Calculated properties

LDA gives La3STe2 [P-3m1] a DOS near E_F (about ±0.4 eV) of 0.699 states/eV per atom.
r²SCAN+SOC predicts that the B_i× defect in calcium iridium germanide (Ca3Ir4Ge4) [I-43m] (33-atom cell) has a DOS near E_F (about ±0.4 eV) of 0.321 states/eV per atom.